{"formula": "magnesite (MgCO3)", "case": "-1.5% biaxial strain in the (0001) plane", "xc": "GLLB-SC", "CBM effective mass [mₑ]": 1.75}
{"formula": "ordered Sr2Si0.5Ge0.5O4", "sg": "No. 22", "xc": "AK13", "CBM effective mass [mₑ]": 0.75}
{"formula": "LaRbO2", "sg": "No. 160", "xc": "r²SCAN", "CBM effective mass [mₑ]": 0.52}
{"formula": "MoMgO4", "sg": "No. 15", "xc": "r2SCAN+D3(BJ)-ATM", "CBM effective mass [mₑ]": 4.35}
{"formula": "TlCsBr2", "sg": "No. 166", "xc": "r²SCAN", "CBM effective mass [mₑ]": 0.47}
{"formula": "Ag3K3AsP", "sg": "No. 160", "xc": "r²SCAN", "CBM effective mass [mₑ]": 0.30}
{"formula": "Sc2Y5LaO12", "sg": "No. 1", "xc": "r²SCAN", "CBM effective mass [mₑ]": 0.64}
{"formula": "VAgCu2Te4", "sg": "No. 111", "xc": "SCAN", "CBM effective mass [mₑ]": 2.27}